Calculated properties

* Au$_3$CuSn$_2$Sb$_2$ (gold copper tin antimonide) (P2), 2/2 superlattice: PET-OMAD-S (machine-learned potential) G$_{VRH}$ 23.19 GPa, Hill Young's modulus E$_H$ 64.04 GPa, Poisson's ratio (Hill) 0.381, polycrystalline P-wave velocity 3.336 km/s, transverse sound velocity v$_t$ of the polycrystalline aggregate 1.464 km/s, Debye characteristic temperature from elastic data 176.2 K
* wurtzite cadmium(II) sulfide: DFT (PBE) effective mass of electrons 0.12 m_0 [measured: electron mass = 0.2 m_e (at Γ)]
* ordered Mg$_{0.5}$Zn$_{0.5}$SiN$_2$ (P3m1), 2/2 superlattice: HSE06@PBE calculated band-gap energy 2.13 eV
* Be$_2$YNbGe$_2$ (beryllium yttrium niobium germanide) (P$\bar{3}$m1): DFT (r2SCAN) average DOS within approximately ±0.4 eV of the Fermi level 0.223 states/eV per atom
* ordered ZnTe$_{0.25}$S$_{0.25}$Se$_{0.5}$ (P3m1), 3/3 superlattice: Stillinger-Weber (force field) average volume per atom 23.7 Å³/atom
* PtSSe, nanosheet, bilayer, 0° twist, S atop Pt: hybrid DFT (HSE06) (remark: doubtful) E$_{vac}$ − E$_{CBM}$ 4.00 eV
* ferroelectric lithium metaniobate (R3c): GLLB-SC calculated band-gap energy 6.02 eV [measured: band gap = 4.0 eV (approximate value)]
* carbon, nanosheet, 2L, parallel orientation, C eclipsing C: rev-vdW-DF2 bilayer binding energy 0.270 J m-2
* NiPtAg2Cu4 (P4/mmm), 1 + 1 superlattice: EAM (force field) c$_{11}$ 194.7 GPa, c$_{12}$ 27.06 GPa, c$_{13}$ 112.4 GPa, c$_{33}$ 154.5 GPa, c$_{44}$ 68.91 GPa
* germanium(II) selenide, nanosheet, bilayer, one layer rotated by 180°, Ge directly above Ge: HSE06@PBE calculated E$_g$ (direct) 2.134 eV
* Sb$_2$Se$_2$Te, nanosheet, 180°-twisted bilayer, Se-on-Sb stacking: DFT (LDA) calculated E$_g$ (direct) 0.506 eV
* In2Al2AsPSb2 (Pmm2), 2 + 2 superlattice: DFT (PBE) average distance between P and its 4 nearest neighbours 2.550 Å
* ZrSnSe$_2$S$_2$ (P3m1), 2/2 superlattice: DFT (r2SCAN) effective mass of electrons 0.52 m_0
* molybdenum(IV) sulfide, nanosheet, bilayer, one layer rotated by 180°, S directly above S: rev-vdW-DF2 ionisation energy 5.90 eV
* gallium(III) antimonide, nanosheet: DFT (LDA) average DOS within approximately ±0.2 eV of the Fermi level 0.401 states/eV per atom
* BaCaZrNbO$_6$ (Cm), 1/1 superlattice: MACE-MPA-0 (machine-learned potential) average volume per atom 14.4 Å³/atom
* Sb$_2$SeTe$_2$, nanosheet, 180°-twisted bilayer, Te-on-Se stacking: PBE+D3(BJ) unit-cell edge length a 4.157 Å, mean nearest-neighbour distance 2.947 Å, vertical distance between the top and bottom atoms 18.19 Å, interlayer separation d (center to center) 10.91 Å
* PdPtGeSi (Pm), 1/1 superlattice: DFT (PBE) average DOS within approximately ±0.4 eV of the Fermi level 0.273 states/eV per atom
* HfSnS2Se2 (P3m1): rev-vdW-DF2 unit-cell edge length a 3.731 Å, lattice parameter c 12.16 Å, crystal density 5.882 g/cm³, mean nearest-neighbour distance 2.637 Å, average distance between Hf and its 6 nearest neighbours 2.568 Å
* CuTaO$_3$ (copper tantalum oxide) (R$\bar{3}$c): DFT (PBE) (remark: doubtful) harmonic mean of the directional hole effective masses 2.188 m_0
* ordered Zr$_{0.5}$Ti$_{0.5}$Cl$_4$ (P2), 1/1 superlattice: DFT (LDA) (remark: doubtful) harmonic mean of the directional hole effective masses 1.430 m_0
* Zn$_2$PBr, nanosheet: revPBE+D3(BJ) (remark: doubtful) ionisation energy 4.19 eV
* ordered In$_{0.5}$Al$_{0.5}$P (P$\bar{4}$m2): revPBE effective mass of electrons 0.16 m_0
* LiMgAs (P4/nmm): PET-OMat-S (machine-learned potential) average volume per atom 17.6 Å³/atom
* Li$_4$BaNaSi$_2$ (lithium barium sodium silicide) (P2$_1$/m), 2/2 superlattice: PET-MAD-S 1.6 (machine-learned potential) (remark: doubtful: it relaxed to a cell whose proportions differ from the given one's by over 8%) ΔH$_f$ -0.20 eV atom⁻¹
* CuAu-ordered GaAs$_{0.5}$P$_{0.5}$, 1/1 superlattice: DFT (PBE) crystal density 4.580 g/cm³, mean nearest-neighbour distance 2.421 Å, unit-cell edge length a 3.976 Å, lattice parameter c 5.627 Å, average distance between P and its 4 nearest neighbours 2.406 Å, average distance between As and its 4 nearest neighbours 2.466 Å
* ordered GaP$_{0.25}$As$_{0.25}$Sb$_{0.5}$ (Cm): DFT (LDA) average DOS within approximately ±0.4 eV of the Fermi level 0.058 states/eV per atom
* ordered Al$_{0.5}$Ga$_{0.5}$P$_{0.5}$As$_{0.25}$Sb$_{0.25}$ (C2), 1/1 superlattice: DFT (PBEsol) crystal density 4.111 g/cm³, mean nearest-neighbour distance 2.412 Å, unit-cell edge length a 8.036 Å, unit cell dimension b 11.30 Å, lattice parameter c 5.683 Å, angle β between the conventional lattice vectors a and c 135.0 °
* Ti2TaNbSi2Ge2 (Pmm2), 2 + 2 superlattice: PET-OMat-S (machine-learned potential) ΔH$_f$ -0.34 eV atom⁻¹
* CaF2-type nickel disilicide: DFT (r2SCAN) average DOS within approximately ±0.4 eV of the Fermi level 0.262 states/eV per atom
* Ni$_3$SeS (R32), 2/2 superlattice: PET-OMat-S (machine-learned potential) average volume per atom 14.3 Å³/atom
* intermetallic Zr$_2$Mo (Fmmm): DFT (PBE) crystal density 7.570 g/cm³, mean nearest-neighbour distance 2.715 Å, unit-cell edge length a 3.382 Å, unit cell dimension b 5.169 Å, lattice parameter c 13.97 Å, average distance between Zr and its 14 nearest neighbours 3.229 Å